1. TiIrSi [Pnma]: DFT (r2SCAN) electronic density of states near the Fermi level (within about 0.4 eV) 0.608 states/eV per atom, Voigt–Reuss–Hill shear modulus 112.5 GPa, isotropic Young's modulus in the Voigt–Reuss–Hill (VRH) scheme 289.4 GPa, Poisson's ratio (Voigt–Reuss–Hill average) 0.286, polycrystalline longitudinal sound velocity 6.048 km/s, polycrystalline transverse sound velocity 3.311 km/s
2. L12 TiPd3: r2SCAN+SOC (remark: doubtful: the average over energy may be far from the value at the Fermi level itself, and can even change the other way) electronic density of states near the Fermi level (within about 0.4 eV) 0.779 states/eV per atom
3. Cd5HgO6 [C2/m]: LAK electronic density of states near the Fermi level (within about 0.4 eV) 0.238 states/eV per atom
4. Pb2Bi2Te5 [P-3m1]: r2SCAN+rVV10 electronic density of states near the Fermi level (within about 0.4 eV) 0.366 states/eV per atom
5. C4H8N2Te4 [C2/m]: rVV10 electronic density of states near the Fermi level (within about 0.4 eV) 0.101 states/eV per atom
6. NbPd6Cu [Cmmm], P4/mmm ordering: hybrid DFT (HSE06) electronic density of states near the Fermi level (within about 0.4 eV) 0.509 states/eV per atom
7. Cu2SnSiP4 [C2]: DFT-PBEsol (remark: doubtful: the average over energy may be far from the value at the Fermi level itself, and can even change the other way) electronic density of states near the Fermi level (within about 0.4 eV) 0.432 states/eV per atom
8. EuHg [Pm-3m]: HSE12s electronic density of states near the Fermi level (within about 0.4 eV) 0.626 states/eV per atom, spin polarization near the Fermi level -2.83 %, largest atomic spin magnetic moment 7.073 μ_B
9. MnPb2 [I4/mcm]: DFT (LDA) (remark: not the ground state) electronic density of states near the Fermi level (within about 0.4 eV) 0.741 states/eV per atom, spin polarization near the Fermi level -19.66 %, Voigt–Reuss–Hill shear modulus 34.20 GPa, isotropic Young's modulus in the Voigt–Reuss–Hill (VRH) scheme 86.96 GPa, second-order elastic constant C11 115.2 GPa, second-order elastic constant C12 32.54 GPa
10. MnAu7 [I4/mmm]: hybrid DFT (HSE06) electronic density of states near the Fermi level (within about 0.4 eV) 0.261 states/eV per atom, largest atomic spin magnetic moment 4.618 μ_B
11. AlTeS [P21/c], on the lattice of InTeS: PBEsol+D3(BJ) electronic density of states near the Fermi level (within about 0.4 eV) 0.212 states/eV per atom
12. In4NP2Sb [P3m1], ordered P3m1 structure with 40% unlike-atom pairs: hybrid DFT (HSE06) electronic density of states near the Fermi level (within about 0.4 eV) 0.080 states/eV per atom
13. TaPt3Se6Te2 [P3m1]: rev-vdW-DF2 electronic density of states near the Fermi level (within about 0.4 eV) 0.441 states/eV per atom
14. Ti3WO8 [Immm]: hybrid DFT (HSE06) electronic density of states near the Fermi level (within about 0.4 eV) 0.123 states/eV per atom, spin polarization near the Fermi level 94.54 %, largest atomic spin magnetic moment 0.798 μ_B
15. Ti2Pt3S3Se7 [P3m1]: OFR2 electronic density of states near the Fermi level (within about 0.4 eV) 0.249 states/eV per atom
16. Lu3MnFeSb3O14 [R-3m], on the lattice of La3MnFeSb3O14: DFT-PBEsol electronic density of states near the Fermi level (within about 0.4 eV) 0.240 states/eV per atom, spin polarization near the Fermi level -28.51 %, largest atomic spin magnetic moment 4.433 μ_B